Formula	Space group	Case	experiment	Theory	Electron affinity [eV]
PbS (lead(II) sulfide)	-	(110) film, around 8 angstroms thick, outermost lead swapped out for tin	-	rev-vdW-DF2	4.03
GeSiO4	Pc	(010) surface, 15.3 Å film	-	PBE+D3	5.23
rhombohedral PbSnSSe	No. 160	(112̄0) facet, 6.3 Å thin film	-	GGA-PBE	3.89
corundum-type indium(III) oxide	No. 167	(0001) facet, 7.3 Å thin film	In2O3 (Ia-3): electron affinity = 4.5 eV	HSE06@PBE	4.90
wurtzite magnesium sulphide	No. 186	(101̄0) facet, 7.0 Å thin film	-	HSE06@PBE	2.81
tetragonal NbP (niobium phosphide)	No. 109	(110) facet, 8.2 Å thin film	-	r²SCAN+rVV10	3.95
Al₇GaTe₄Se₄	-	sheet	-	GGA-PBEsol	3.76
B1 strontia	-	(110) facet, 5.4 Å thin film	SrO (Fm-3m): electron affinity = 1 eV	HSE06@PBE	1.55
orthorhombic Li₂SiO₃ (lithium metasilicate)	No. 36	(110) facet, 14.0 Å thin film	-	r²SCAN	1.05
trigonal MgCd₂S₂Se	No. 156	(112̄0) facet, 8.4 Å thin film	-	HSE06@PBE	3.94
monoclinic SiO₂ (silicon dioxide)	No. 9	(010) facet, 4.4 Å thin film	SiO2 (amorphous): electron affinity = 0.9 eV (298 K)	HSE06@PBE	2.27
tetragonal YScInN₃	No. 107	(110) facet, 7.0 Å thin film	-	GGA-PBEsol	2.88
geikielite (magnesium metatitanate)	No. 148	(0001) facet, 18.5 Å thin film	-	r²SCAN+rVV10	1.98
AgInTe2	I-42d	(110) surface, 9.3 Å film	-	GGA-PBE	4.18
NaCl-type barium telluride	-	(110) facet, 5.0 Å thin film	BaTe (cubic, Fm-3m): electron affinity = 1.43 eV (298 K)	GGA-PBE	2.11
Pt₃TeS₂Se₃	-	sheet	-	GGA-PBEsol	4.31